ordered Si2.5Ge0.5C2 (I-4) ((001)-plane biaxial strain: -1%) was studied in PET-OMAD-S+D3(BJ) (machine-learned potential) (remark: without LO-TO splitting), where its highest optical phonon frequency at Γ equals 801 cm^-1.

Within MACE-MPA-0 (machine-learned potential), ScTiSO6 (P312) is found to have a V/N of 10 Å3/atom.